[r²SCAN] Ag2AuSn in I-4m2: shear modulus G = 19.4 GPa, Young's modulus (Y) = 54.3 GPa, transverse contraction ratio = 0.40, ρ = 11.6 g/cc, incompressibility K = 92.0 GPa, A_U = 2.5
[r²SCAN+rVV10] RbCu2RhCl8 in P-3: calculated E_g = 0.2 eV
[r²SCAN+U] BaNdCuO2(BO3) in P4bm: magnitude of the Cu quadrupole coupling constant = 54.3 MHz, highest nuclear quadrupole resonance frequency of copper = 27.2 MHz, EFG tensor eigenvalue V_zz for B = 2.76 ×10²¹ V/m², quadrupole asymmetry parameter for boron = 0.04, magnitude of the B quadrupole coupling constant = 2.71 MHz, highest nuclear quadrupole resonance frequency of boron = 1.36 MHz
[r²SCAN] V5Mo4Pd in P4/mmm: T_ord (mean field) = 212 K, paramagnetic Curie temperature θ_p = 212 K, magnon bandwidth = 214 meV
[r²SCAN] ZrSn(PO4)2 in C2/m: stiffness matrix element C44 = 46.9 GPa, stiffness matrix element C55 = 36.3 GPa, stiffness matrix element C66 = 37.9 GPa, stiffness matrix element C15 = 24.1 GPa, stiffness matrix element C25 = 27.7 GPa, stiffness matrix element C35 = 16.6 GPa
[r²SCAN] MoCoIr2 in Ama2: net magnetic moment μ = 0.0 Bohr magnetons per atom
[r²SCAN] Ba4In3Ga in Pmm2: average Bader volume of Ba = 34.5 Å³, average Bader volume of In = 46.7 Å³, average Bader volume of Ga = 42.3 Å³
[r²SCAN] Y2NiPtGa4 in Amm2: optical absorption per unit volume of a small spherical particle in water between 400 and 700 nm = 15 μm²/μm³, optical absorption per unit volume of a small spherical particle in water between 700 and 1350 nm = 5.4 μm²/μm³